Computed values

Ga6SbAs5 in P3m1 (+1.5% biaxial strain in the (11-20) plane) was studied in PBEsol, where its cell parameter a equals 4.098 Å, its lattice parameter c equals 20.41 Å, its crystal density equals 5.180 g/cc, its average distance from each atom to its closest neighbor equals 2.496 Å, its min. Sb–1NN distance equals 2.578 Å and its distance from antimony to the furthest atom in its first coordination sphere equals 2.681 Å. Within r²SCAN, ZrHf3Si4 in Pm (at 2 GPa) is found to have a cell parameter a of 5.224 Å, a unit cell dimension b of 3.760 Å, a lattice parameter c of 6.868 Å, a crystal density of 9.096 g/cc and an average distance from each atom to its closest neighbor of 2.570 Å.